Q: What does DFT-r2SCAN give for LaHfCo (P4/nmm)?
A: The bare Drude plasma energy is 4.82 eV, the smallest principal Drude plasma energy ħω_p is 4.30 eV, the lowest plasmon energy ħω_pl is 12.87 eV, the solar absorptance α_s (opaque) is 44 %, the T_lum (film thickness 10 nm) is 22 % and the width of the photon-energy range with hyperbolic dispersion is 0.00 eV.

Task: estimate the DFT-r2SCAN result for Sc₂Rh₄GaGe (P4/mmm).
Answer: bare Drude plasma energy 3.61 eV, smallest principal Drude plasma energy ħω_p 2.84 eV, lowest plasmon energy ħω_pl 14.31 eV, solar absorptance α_s (opaque) 51 %, T_lum (film thickness 10 nm) 29 % and width of the photon-energy range with hyperbolic dispersion 0.00 eV

Q: What does DFT-r2SCAN give for LaNi4Cu8 (I4/mmm)?
A: The bare Drude plasma energy is 3.59 eV, the smallest principal Drude plasma energy ħω_p is 3.50 eV, the lowest plasmon energy ħω_pl is 9.15 eV, the localised surface plasmon Q factor (−ε_1/ε_2) for 633 nm light is 0.18, the solar absorptance α_s (opaque) is 37 % and the T_lum (film thickness 10 nm) is 24 %.

Task: estimate the DFT-r2SCAN result for Y3Ga4Ge2 (C2/m).
Answer: bare Drude plasma energy 3.83 eV, smallest principal Drude plasma energy ħω_p 3.64 eV, lowest plasmon energy ħω_pl 14.74 eV, solar absorptance α_s (opaque) 48 %, T_lum (film thickness 10 nm) 21 % and width of the photon-energy range with hyperbolic dispersion 0.00 eV

Q: What does DFT-r2SCAN give for Y6GeAs3S2 (C2/m)?
A: The bare Drude plasma energy is 3.21 eV, the smallest principal Drude plasma energy ħω_p is 3.11 eV, the lowest plasmon energy ħω_pl is 16.54 eV, the solar absorptance α_s (opaque) is 65 %, the T_lum (film thickness 10 nm) is 49 % and the width of the photon-energy range with hyperbolic dispersion is 0.00 eV.

Task: estimate the DFT-r2SCAN result for RhInGe (P-62m).
Answer: bare Drude plasma energy 4.04 eV, smallest principal Drude plasma energy ħω_p 3.88 eV, lowest plasmon energy ħω_pl 16.01 eV, localised surface plasmon Q factor (−ε_1/ε_2) for 633 nm light 0.41, solar absorptance α_s (opaque) 38 % and T_lum (film thickness 10 nm) 29 %

Task: estimate the DFT-r2SCAN result for ScMn₂Ge₂ (I4/mmm).
Answer: bare Drude plasma energy 2.44 eV, lowest plasmon energy ħω_pl 16.92 eV, solar absorptance α_s (opaque) 49 %, T_lum (film thickness 10 nm) 26 % and mean imaginary dielectric constant ε₂ due to interband transitions at wavelengths of 800 to 2500 nm 27

Task: estimate the DFT-r2SCAN result for skutterudite PrOs₄Sb₁₂.
Answer: bare Drude plasma energy 1.89 eV, lowest plasmon energy ħω_pl 16.51 eV, solar absorptance α_s (opaque) 53 %, T_lum (film thickness 10 nm) 22 % and mean imaginary dielectric constant ε₂ due to interband transitions at wavelengths of 800 to 2500 nm 9.4

Task: estimate the DFT-r2SCAN result for Y₁₂Ni₅Sn (Immm).
Answer: bare Drude plasma energy 1.68 eV, smallest principal Drude plasma energy ħω_p 1.63 eV, lowest plasmon energy ħω_pl 12.68 eV, solar absorptance α_s (opaque) 45 %, T_lum (film thickness 10 nm) 27 % and width of the photon-energy range with hyperbolic dispersion 0.00 eV

Q: What does DFT-r2SCAN give for Ba₂PdZn₃Ge₄ (P-4m2)?
A: The bare Drude plasma energy is 4.37 eV, the smallest principal Drude plasma energy ħω_p is 2.77 eV, the lowest plasmon energy ħω_pl is 12.15 eV, the solar absorptance α_s (opaque) is 40 %, the T_lum (film thickness 10 nm) is 29 % and the width of the photon-energy range with hyperbolic dispersion is 0.00 eV.

Task: estimate the DFT-r2SCAN result for Rh3Pd2Ga3 (Immm).
Answer: bare Drude plasma energy 4.01 eV, smallest principal Drude plasma energy ħω_p 3.56 eV, lowest plasmon energy ħω_pl 18.92 eV, localised surface plasmon Q factor (−ε_1/ε_2) for 633 nm light 0.24, solar absorptance α_s (opaque) 39 % and T_lum (film thickness 10 nm) 25 %

Task: estimate the r²SCAN+rVV10 result for Pt2RhS6 (C2/m).
Answer: bare Drude plasma energy 1.94 eV, smallest principal Drude plasma energy ħω_p 1.17 eV, lowest plasmon energy ħω_pl 1.02 eV, extent of the optically clear region above the plasmon energy 0.00 eV, solar absorptance α_s (opaque) 62 % and T_lum (film thickness 10 nm) 36 %

Task: estimate the DFT-r2SCAN result for HfZr₁₂In₃ (P4/mmm).
Answer: bare Drude plasma energy 2.79 eV, smallest principal Drude plasma energy ħω_p 2.43 eV, lowest plasmon energy ħω_pl 15.90 eV, localised surface plasmon Q factor (−ε_1/ε_2) for 633 nm light 0.19, solar absorptance α_s (opaque) 38 % and T_lum (film thickness 10 nm) 22 %

Q: What does DFT-r2SCAN give for Lu₃Cu₄Ge₄ (Immm)?
A: The bare Drude plasma energy is 3.31 eV, the smallest principal Drude plasma energy ħω_p is 2.65 eV, the lowest plasmon energy ħω_pl is 16.31 eV, the solar absorptance α_s (opaque) is 51 %, the T_lum (film thickness 10 nm) is 26 % and the width of the photon-energy range with hyperbolic dispersion is 0.00 eV.

Q: What does DFT-r2SCAN give for La₆CO₂N₃ (C2/m)?
A: The bare Drude plasma energy is 3.06 eV, the smallest principal Drude plasma energy ħω_p is 2.89 eV, the lowest plasmon energy ħω_pl is 11.77 eV, the solar absorptance α_s (opaque) is 72 %, the T_lum (film thickness 10 nm) is 71 % and the width of the photon-energy range with hyperbolic dispersion is 0.00 eV.

Q: What does DFT-r2SCAN give for Nb₅In (P4/mmm)?
A: The bare Drude plasma energy is 4.58 eV, the smallest principal Drude plasma energy ħω_p is 3.58 eV, the localised surface plasmon Q factor (−ε_1/ε_2) for 633 nm light is 0.20, the solar absorptance α_s (opaque) is 36 %, the T_lum (film thickness 10 nm) is 18 % and the mean imaginary dielectric constant ε₂ due to interband transitions at wavelengths of 800 to 2500 nm is 54.

Task: estimate the DFT-r2SCAN result for SrCa₂Mg₂In₂ (R-3m).
Answer: bare Drude plasma energy 1.95 eV, smallest principal Drude plasma energy ħω_p 1.86 eV, lowest plasmon energy ħω_pl 10.40 eV, localised surface plasmon Q factor (−ε_1/ε_2) for 633 nm light 0.19, solar absorptance α_s (opaque) 45 % and T_lum (film thickness 10 nm) 26 %

Q: What does DFT-r2SCAN give for CaLaGa₄ (Immm)?
A: The bare Drude plasma energy is 2.71 eV, the smallest principal Drude plasma energy ħω_p is 1.88 eV, the lowest plasmon energy ħω_pl is 13.01 eV, the localised surface plasmon Q factor (−ε_1/ε_2) for 633 nm light is 0.08, the solar absorptance α_s (opaque) is 48 % and the T_lum (film thickness 10 nm) is 33 %.

Task: estimate the DFT-r2SCAN result for La₂IrPd₃Sb₄ (P-4m2).
Answer: bare Drude plasma energy 3.53 eV, smallest principal Drude plasma energy ħω_p 2.76 eV, lowest plasmon energy ħω_pl 14.27 eV, solar absorptance α_s (opaque) 45 %, T_lum (film thickness 10 nm) 31 % and width of the photon-energy range with hyperbolic dispersion 0.00 eV

Task: estimate the r²SCAN+rVV10 result for Y₈GeSi₃Te₄ (R-3m).
Answer: bare Drude plasma energy 1.87 eV, smallest principal Drude plasma energy ħω_p 1.70 eV, lowest plasmon energy ħω_pl 15.26 eV, solar absorptance α_s (opaque) 61 %, T_lum (film thickness 10 nm) 41 % and width of the photon-energy range with hyperbolic dispersion 0.00 eV

Q: What does DFT-r2SCAN give for La₂NiPdZn₄ (Amm2)?
A: The bare Drude plasma energy is 3.96 eV, the smallest principal Drude plasma energy ħω_p is 3.08 eV, the lowest plasmon energy ħω_pl is 12.19 eV, the solar absorptance α_s (opaque) is 41 %, the T_lum (film thickness 10 nm) is 19 % and the width of the photon-energy range with hyperbolic dispersion is 0.00 eV.

Q: What does DFT-r2SCAN give for Ta₃Nb₄W₂ (C2/m)?
A: The bare Drude plasma energy is 6.84 eV, the smallest principal Drude plasma energy ħω_p is 6.08 eV, the lowest plasmon energy ħω_pl is 14.24 eV, the localised surface plasmon Q factor (−ε_1/ε_2) for 633 nm light is 0.04, the solar absorptance α_s (opaque) is 33 % and the T_lum (film thickness 10 nm) is 23 %.

Q: What does DFT-r2SCAN give for Ca₂Au₂ZnIn₃ (Cm)?
A: The bare Drude plasma energy is 4.65 eV, the smallest principal Drude plasma energy ħω_p is 4.25 eV, the lowest plasmon energy ħω_pl is 11.56 eV, the localised surface plasmon Q factor (−ε_1/ε_2) for 633 nm light is 0.15, the solar absorptance α_s (opaque) is 38 % and the T_lum (film thickness 10 nm) is 21 %.

Task: estimate the DFT-r2SCAN result for Ca₃Pd₂₀Si₆ (Fm-3m).
Answer: bare Drude plasma energy 3.19 eV, lowest plasmon energy ħω_pl 15.30 eV, localised surface plasmon Q factor (−ε_1/ε_2) for 633 nm light 0.47, solar absorptance α_s (opaque) 42 %, T_lum (film thickness 10 nm) 34 % and mean imaginary dielectric constant ε₂ due to interband transitions at wavelengths of 800 to 2500 nm 31

Q: What does DFT-r2SCAN give for Rh₄CuAl₃ (Pmmm)?
A: The bare Drude plasma energy is 4.26 eV, the smallest principal Drude plasma energy ħω_p is 4.09 eV, the lowest plasmon energy ħω_pl is 19.81 eV, the localised surface plasmon Q factor (−ε_1/ε_2) for 633 nm light is 0.02, the solar absorptance α_s (opaque) is 43 % and the T_lum (film thickness 10 nm) is 24 %.

Task: estimate the DFT-r2SCAN result for Mg3IrCu (Cmcm).
Answer: bare Drude plasma energy 5.39 eV, smallest principal Drude plasma energy ħω_p 4.75 eV, lowest plasmon energy ħω_pl 14.17 eV, localised surface plasmon Q factor (−ε_1/ε_2) for 633 nm light 0.73, solar absorptance α_s (opaque) 31 % and T_lum (film thickness 10 nm) 33 %

Q: What does DFT-r2SCAN give for SrCuGa₂Al (I-4m2)?
A: The bare Drude plasma energy is 5.44 eV, the smallest principal Drude plasma energy ħω_p is 5.29 eV, the lowest plasmon energy ħω_pl is 13.18 eV, the solar absorptance α_s (opaque) is 43 %, the T_lum (film thickness 10 nm) is 22 % and the width of the photon-energy range with hyperbolic dispersion is 0.00 eV.

Task: estimate the DFT-r2SCAN result for ZnIn₂Ga (P4/mmm).
Answer: bare Drude plasma energy 10.12 eV, smallest principal Drude plasma energy ħω_p 9.71 eV, lowest plasmon energy ħω_pl 11.73 eV, localised surface plasmon Q factor (−ε_1/ε_2) for 633 nm light 3.2, solar absorptance α_s (opaque) 8 % and T_lum (film thickness 10 nm) 12 %

Task: estimate the DFT-r2SCAN result for ZrCu₂ (P6/mmm).
Answer: bare Drude plasma energy 4.40 eV, smallest principal Drude plasma energy ħω_p 4.19 eV, lowest plasmon energy ħω_pl 14.03 eV, localised surface plasmon Q factor (−ε_1/ε_2) for 633 nm light 0.60, solar absorptance α_s (opaque) 36 % and T_lum (film thickness 10 nm) 22 %

Task: estimate the DFT-r2SCAN result for Sc₂MgPt₄Ga (P4/mmm).
Answer: bare Drude plasma energy 6.07 eV, smallest principal Drude plasma energy ħω_p 2.28 eV, lowest plasmon energy ħω_pl 12.38 eV, localised surface plasmon Q factor (−ε_1/ε_2) for 633 nm light 0.60, solar absorptance α_s (opaque) 33 % and T_lum (film thickness 10 nm) 36 %

Task: estimate the DFT-r2SCAN result for ordered CaGa₀.₅Al₁.₅ (R-3m).
Answer: bare Drude plasma energy 6.08 eV, smallest principal Drude plasma energy ħω_p 5.99 eV, lowest plasmon energy ħω_pl 13.26 eV, localised surface plasmon Q factor (−ε_1/ε_2) for 633 nm light 0.53, solar absorptance α_s (opaque) 33 % and T_lum (film thickness 10 nm) 31 %

Q: What does DFT-r2SCAN give for LaPt₂In (R-3m)?
A: The bare Drude plasma energy is 5.35 eV, the smallest principal Drude plasma energy ħω_p is 3.95 eV, the lowest plasmon energy ħω_pl is 11.66 eV, the localised surface plasmon Q factor (−ε_1/ε_2) for 633 nm light is 0.23, the solar absorptance α_s (opaque) is 40 % and the T_lum (film thickness 10 nm) is 36 %.